Simulation summary

TPSS run on cesium tin iodide Cs2SnI6 [Fm-3m], under uniaxial strain of -2.25% in the [111] direction, other dimensions fixed (remark: doubtful) finished: hole effective mass m_h* harmonically averaged over directions = 0.961 m_e
PET-MAD-S 1.6 (machine-learned potential) run on tantalum niobium nitride TaNb6N7 [R-3m] finished: lowest optical phonon frequency at Γ (imaginary shown as negative) = -65.23 cm⁻¹